1. amorphous In-Ga-Zn-O (In:Ga:Zn = 3:2:1), O atom (bonded to 3 In and 1 Ga; 3.17 Å from the defect) at an O vacancy (charge +2; the missing O was bonded to 1 In, 1 Ga and 2 Zn; nearest metals In at 2.2 Å, Zn at 2.3 Å, Ga at 2.5 Å, Zn at 2.6 Å and In at 3.6 Å): r2SCAN (remark: such values missed their lab check; a learned potential made the glass; includes a lasting rearrangement of the glass) electric quadrupole coupling constant C_Q of the O-17 nucleus 2.99 MHz, quadrupolar asymmetry parameter ηQ 0.59